Formula	Case	Method	Remark	Energy relative to the polar orthorhombic Pca2_1 phase [meV per formula unit]
Dy-doped monoclinic Hf0.5Zr0.5O2 (P21/c) with Dy on 12.5% of cation sites and charge-compensating vacancies on 3.12% of O sites	stress-free, one quasi-random Hf14Zr14Dy4O62 cell	DFT-r2SCAN	not checked against measurements	-28.4
Al-doped m-HfO2 (P21/c, 6.25% cation substitution, charge-compensating vacancies at 1.56% of O sites, dopants sequentially filling neighboring cation planes normal to the polar-phase b axis)	stress-free, Hf30Al2O63 cell	DFT-PBEsol	not checked against measurements	-57.7
(Ta, N)-codoped HfO2 in the antipolar Pbca structure (12.5% cation and 6.25% anion substitution, respectively)	stress-free, one quasi-random Hf28Ta4O60N4 cell	DFT (LDA)	not checked against measurements	-11.8
(La, F)-codoped HfO2 in the antipolar Pbca structure (3.12% cation and 1.56% anion substitution, respectively)	stress-free, one quasi-random Hf31LaO63F cell	r2SCAN+rVV10	not checked against measurements	-18.8
La,Si-codoped t-ZrO2 (P42/nmc) with 6.25% La and 3.12% Si on the cation sublattice and 1.56% of O sites vacant for charge compensation	stress-free, one quasi-random Zr29La2SiO63 cell	DFT-PBEsol	the same calculation in r2SCAN+rVV10 missed its lab check	-39.7
monoclinic (P21/c) Hf0.5Zr0.5O2 where Al occupies 12.5% of the cation sites and F occupies 6.25% of the anion sites	stress-free, one quasi-random Hf14Zr14Al4O60F4 cell	HSE06 on r2SCAN+rVV10 geometries	not checked against measurements; a more distorted form of the stress-free polar phase is lower	-69.3
La,Gd-codoped t-ZrO2 (P42/nmc) with 3.12% La and 3.12% Gd on the cation sublattice and 1.56% of O sites vacant for charge compensation	stress-free, one quasi-random Zr30LaGdO63 cell	r2SCAN+rVV10	this method missed its lab check	0.7
Sm-doped monoclinic Hf0.5Zr0.5O2 (P21/c) with Sm on 6.25% of cation sites and charge-compensating vacancies on 1.56% of O sites	stress-free, one quasi-random Hf15Zr15Sm2O63 cell	HSE06 on r2SCAN+rVV10 geometries	not checked against measurements	-53.4